First-principles data

- CuCa$_3$ in P4/mmm, #123: r2SCAN cell length a 3.651 Å, c 9.554 Å
- Al$_5$Ga$_2$P$_7$ in Imm2, #44, neutral vacancy on the aluminum sublattice (site 3 of 3), 28-atom simulation cell, with respect to the elemental phases: HSE06 (remark: doubtful: it includes the strain energy of another functional's geometry) E$_f$ 5.92 eV